DFT results

## monoclinic I4MgNi (space group P2/m)
r2SCAN+U+rVV10 results
ΔEf: -0.7 eV per atom

## monoclinic tetraphosphorus heptoxide (space group P2_1/c)
r2SCAN+rVV10 results
m*h (3° off [10−1]): 1.7 m0
hole effective mass along the b axis: 2.3 m0
hole effective mass mh* at 25° from the (100) normal: 7.2 m0

## monoclinic CsC6HO4Cl2·2H2O (space group P2_1/c)
r2SCAN+rVV10 shifted to the HSE06 gap results
refractive index n (λ → ∞): 1.88
electronic dielectric constant: 3.53
n(589 nm): 2.21
long-wavelength Δn: 0.272
Δn at 589 nm: 0.556
direct absorption onset at α = 1 μm⁻¹: 2.05 eV

## trigonal HfSc2Zn3 (space group P-3m1)
r2SCAN meta-GGA results
remark: metallic, and in good metals electrons carry most of the heat
B/G: 1.83
vl: 4.82 km s⁻¹
shear sound velocity: 2.71 km s⁻¹
average acoustic velocity: 3.01 km s⁻¹
ΘD: 341 K
lower limit of lattice thermal conductivity: 0.82 W/(m K)

## rhombohedral Cl6NaPb2Tl (space group R3)
r2SCAN+rVV10 results
energy above the hull (EAH): 72 meV per atom
cohesion energy: 3.25 eV per atom
ρ: 4.64 g/cm3
SOC-corrected formation energy: -1.410 eV per atom

## orthorhombic Bi4PdRhSr2 (space group Amm2)
r2SCAN+rVV10 results
N(EF) including spin-orbit coupling: 0.37 per eV per atom

## monoclinic AgClTe (space group C2/m)
r2SCAN+rVV10 results
per-atom electron population of the occupied Cl(3p) states: 5.6
centroid of the occupied Cl 3p PDOS (EF = 0): -3.41 eV

## monoclinic Ba2O6SrW (space group P2_1/c)
r2SCAN shifted to the HSE06 gap results
refractive index n (λ → ∞): 2.03
electronic dielectric constant: 4.10
n(589 nm): 2.08
long-wavelength Δn: 0.012
Δn at 589 nm: 0.012
Abbe number Vd: 28